| Compound | Space group | System | Theory | Remark | Result |
|---|---|---|---|---|---|
| ZnAlPS | R3m | +1% (10-10) biaxial strain | PET-MAD-S 1.6 (machine-learned potential) | - | energy relative to the unstrained structure 2.047 meV atom⁻¹; average in-plane stress (tensile positive) 1.547 GPa |
| WTlOBr4 | C2/m | +1.6% (100) biaxial strain | r2SCAN+rVV10 | doubtful: two programs disagree under rVV10 | energy relative to the unstrained structure 6.006 meV atom⁻¹ |
| SnGeSiO6 | P312 | -1.5% biaxial strain in the (0001) plane | DFT-r2SCAN | - | energy relative to the unstrained structure 7.367 meV atom⁻¹; average in-plane stress (tensile positive) -8.349 GPa |
| In2AlP2As | P3m1 | +1% (0001) biaxial strain | DFT-PBEsol | - | energy relative to the unstrained structure 2.160 meV atom⁻¹; average in-plane stress (tensile positive) 1.400 GPa |
| SnSi3 | P-3m1 | under uniaxial strain of +3% in the [0001] direction | PET-OMAD-S (machine-learned potential) | - | energy relative to the unstrained structure 8.568 meV atom⁻¹; uniaxial tensile stress (negative in compression) 3.870 GPa |
| Ag2SiS3 | Cc | under uniaxial strain of -3% in the [010] direction | MS0 | - | energy relative to the unstrained structure 3.650 meV atom⁻¹; uniaxial tensile stress (negative in compression) -1.840 GPa |
| zinc-blende beryllium sulfide | F-43m | +2% (110) biaxial strain | OFR2 | - | energy relative to the unstrained structure 7.267 meV atom⁻¹; average in-plane stress (tensile positive) 4.073 GPa |
| 2H-tungsten disulfide | P6_3/mmc | ε_biax = +1.5% in the (0001) plane, all other strains zero | MACE-MPA-0+D3(BJ) (machine-learned potential) | - | energy relative to the unstrained structure 7.816 meV atom⁻¹; average in-plane stress (tensile positive) 4.460 GPa |
| cubic zinc sulfide | - | under uniaxial strain of -3% in the [001] direction | PBEsol+D3(BJ) | - | energy relative to the unstrained structure 2.916 meV atom⁻¹; uniaxial tensile stress (negative in compression) -1.575 GPa |
| HfO2 | P42/nmc | -2.4% biaxial strain in the (001) plane | DFT-PBEsol | - | energy relative to the unstrained structure 25.62 meV atom⁻¹; average in-plane stress (tensile positive) -15.97 GPa |
| SnPbGe3Si3 | Pm | +1.6% (001) biaxial strain | GFN1-xTB (tight binding) | - | energy relative to the unstrained structure 3.702 meV atom⁻¹; average in-plane stress (tensile positive) 1.357 GPa |
| chalcopyrite MgSiAs2 | I-42d | -3% biaxial strain in the (001) plane | SevenNet-l3i5+D3(BJ) (machine-learned potential) | - | energy relative to the unstrained structure 7.183 meV atom⁻¹; average in-plane stress (tensile positive) -1.617 GPa |
| Na3Ag2AuF6 | C2/m | +1.6% (001) biaxial strain | rev-vdW-DF2 | - | energy relative to the unstrained structure 0.134 meV atom⁻¹; average in-plane stress (tensile positive) 0.605 GPa |
| TeO3 | R-3c | -1.6% uniaxial strain along [0001] | DFT-PBEsol | - | energy relative to the unstrained structure 1.665 meV atom⁻¹; uniaxial tensile stress (negative in compression) -2.755 GPa |
| Ge3Si | Pmma | -3% biaxial strain in the (010) plane | DFT-PBEsol | - | energy relative to the unstrained structure 21.55 meV atom⁻¹; average in-plane stress (tensile positive) -5.131 GPa |
| AlP (aluminum phosphide) | P4_2/mnm | +1.5% (100) biaxial strain | SG4 | - | energy relative to the unstrained structure 2.604 meV atom⁻¹; average in-plane stress (tensile positive) 1.510 GPa |